amorphous In-Ga-Zn oxide (In:Ga:Zn = 1:3:2), O atom (bonded to 1 In and 3 Zn; to 1 In and 2 Zn without the defect; 2.70 Å from the defect) at interstitial H (charge -1; as a hydroxyl; nearest metals Ga at 2.3 Å, Zn at 2.4 Å, Zn at 2.7 Å, In at 2.8 Å and Ga at 2.8 Å) by r2SCAN (remark: not checked against measurements; a learned potential made the glass; metals trap two of the electrons, and in HSE06 such forms are almost never as stable as charge +1; includes a lasting rearrangement of the glass; without the cell's charged background, about 0.2 eV higher per unit of positive charge; with the core hole its sign may differ) → initial-state O 1s binding-energy shift (relative to its element's mean in the defect-free film) 0.02 eV, initial-state O 1s binding-energy shift (relative to the same atom without the defect) 0.41 eV
bare Co(0001), W atom (bonded to 5 Cl, and to 4 Co of the surface) of intact adsorbed WCl5, coverage 1.19 per nm² by RPBE ΔSCF on r2SCAN+rVV10 geometries (remark: not checked against measurements; about the mean of a spin-split line; less sure for a transition metal in a compound) → core-level W 4f7/2 binding-energy shift (relative to W bonded to 6 F in gaseous WF6, after adding the adsorbate-free surface's work function) -8.21 eV
amorphous Ta₂O₅ with one added Ga atom, charge +3, Fermi level at mid-gap, mean over cells' lowest sites by HSE06 on r2SCAN geometries (remark: not checked against measurements; a learned potential made the glass) → solution energy (against a free Ga atom) -5.67 eV
gas-phase dissociative ionization e⁻ + TePhCl → TePh + Cl⁺ + 2 e⁻ by CCSD(T)//ωB97X-D3(BJ) (remark: not checked against measurements) → thermochemical threshold energy at 0 K 15.46 eV
SiC (space group P63mc), interstitial Li at the threading edge (a-type) dislocation, 4H polytype, Burgers vector 1/3⟨11-20⟩, line along [0001], glide plane (1-100), lowest core structure found, one defect per 10.1 Å of line by HSE06 on r2SCAN geometries (remark: not checked against measurements) → most stable charge state (at the core, Fermi level at mid-gap) -1 e, most stable charge state (in the bulk, Fermi level at mid-gap) 1 e, transition level above the bulk valence band (+1/-1, at the core) 1.38 eV
diamond cubic Si (space group Fd-3m), C on Si's site next to interstitial Cl, net spin 1 μB at charge 0 and 0 μB at charge -1, in a metastable form at charge 0 by HSE06 (remark: it has rearranged away from the named sites; such values missed their lab check) → emission width at 0 K (hole capture at charge -1) 0.11 eV
combined attack of HF and H₃O⁺ in water that cleaves the Mo–N bond of the oxidized molybdenum nitride surface model MoO₂(OH)-NHMoO₂OH, 3 further explicit waters, etchant at 1 mol/L, its parts already together, a path on which the metal first binds the new group by PBE0-D3(BJ)/SMD//B3LYP-D4 (remark: this method missed its lab check; the change with temperature is unreliable; the metal has fewer neighbors than in many solids, so may react far more easily than its film; the metal may hold too few waters; ωB97M-V's barriers on metals are below measured ones; forms with a further bridge, which can be much lower, were left out) → log10 of the Eyring rate per bond in s⁻¹ (80 °C, 1 mol/L of preassociated etchant) 7.2
polar orthorhombic (Pca21) HfO2 with Mg on 3.12% of the cation sites and Ta on 6.25% of the cation sites, stress-free, one quasi-random Hf29Ta2MgO64 cell, uniform polarization reversal through the tetragonal structure by PBEsol (remark: not checked against measurements) → switching barrier 75.2 meV per formula unit, energy of the reversed state relative to the start, with the dopants left in place -1.5 meV per formula unit, spontaneous polarization (half the charge switched along c) 54.3 μC/cm²
cubic Sc₂O₃, Gd-for-Sc substitution (Gd_Sc), on the 24d site with 6 O neighbours at a mean 2.12 Å, in the growth that favours it most, with chemical potentials relative to the elements of -7.81 eV for Gd and -8.01 eV for Sc by r2SCAN with HSE06 band edges (remark: the guest's 4f shell is frozen; not checked against measurements) → formation energy with Fermi level at valence band top (charge 0) 0.66 eV, formation energy with Fermi level in mid gap 0.66 eV
freestanding polar orthorhombic (Pmn2_1) HfO₂ (010) slab with 6 cation layers, indexed on a 3.4 × 5.1 × 3.8 Å cell, with 2 H2O taken up on each face per 26 Å² cell by one-shot HSE06 on r2SCAN+rVV10 orbitals and geometries (remark: the same calculation in r2SCAN+rVV10 missed its lab check) → surface energy (mean of both faces, relative to the crystal and free H2O at 0 K) 0.14 J/m2, energy change from the bare film (per H2O taken up, negative if favorable) -0.589 eV
reaction Mo(CH3C(CH2)(CH3)N)((CH3)3CN)* → Mo((CH3)3CN)* + CH3C(CH2)(CH3)N* on Mo/Si-terminated tetragonal MoSi2(110) by optB88-vdW//rev-vdW-DF2 (remark: the same calculation in rev-vdW-DF2 missed its lab check) → activation barrier from the adsorbed reactant 1.55 eV
monoclinic ZrO2 (space group P21/c), Cr on Zr's site, charge -2, spin 2, about C1 symmetry, nucleus: O with 3 Zr at 2.06 to 2.15 Å, 3.32 Å from the atom with the most spin by HSE06 → isotropic ¹⁷O hyperfine coupling a -1.10 MHz, axial ¹⁷O hyperfine coupling b (A∥ = a + 2b) -0.51 MHz, quadrupole coupling eQVzz/h of ¹⁷O -0.65 MHz, field-gradient asymmetry η 0.67, net spin on the atom (in its Voronoi cell) 0.013 electrons, net s spin on the atom (in its PAW sphere) 0.001 electrons